First-principles data

TiSnSe4 (P-3m1); PBE+D3(BJ); density of states within about 0.2 eV of the Fermi level: 0.209 states/eV per atom
Mn4N (P-43m, cubic); r²SCAN (remark: doubtful); density of states within about 0.2 eV of the Fermi level: 1.184 states/eV per atom
VHI (P6_3/mmc, hexagonal), at 2 GPa; GGA-PBE; density of states within about 0.2 eV of the Fermi level: 1.181 states/eV per atom; spin polarisation near the Fermi level: 100 %; largest spin moment on one atom: 2.447 μB
TaNbRh6 (P4/mmm); GGA-PBEsol (remark: doubtful); density of states within about 0.2 eV of the Fermi level: 0.540 states/eV per atom
TiSnS4 (P2/m, monoclinic), at 4 GPa; PBE+D3(BJ); density of states within about 0.2 eV of the Fermi level: 0.161 states/eV per atom
Hf2CN (R-3m, rhombohedral); GGA-PBE; density of states within about 0.2 eV of the Fermi level: 0.228 states/eV per atom; mean Fermi velocity: 8.951 10⁵ m/s
InHgB2C2 (P-3m1, trigonal); r2SCAN+rVV10; density of states within about 0.2 eV of the Fermi level: 0.307 states/eV per atom
Sn3In (Pm-3m, cubic); GGA-PBE; density of states within about 0.2 eV of the Fermi level: 0.547 states/eV per atom; mean Fermi velocity: 9.333 10⁵ m/s